Task: estimate the r²SCAN result for MgAl5S8 (space group F-43m, no. 216).
Answer: ⟨q_Bader⟩(Mg) 1.67 e, ⟨q_Bader⟩(Al) 2.30 e and ⟨q_Bader⟩(S) -1.65 e

Task: estimate the r²SCAN result for V5Ga3 (space group I4/mcm, no. 140).
Answer: plasma frequency ωp 0.80 eV, root-mean-square Fermi velocity 1.36 ×10⁵ m/s, resistivity–mean free path product (ρλ) 113 ×10⁻¹⁶ Ω m², plasma frequency along the direction where it is lowest 0.76 eV, largest principal value of ωp 0.86 eV and ρλ product along the best axis 98.0 ×10⁻¹⁶ Ω m²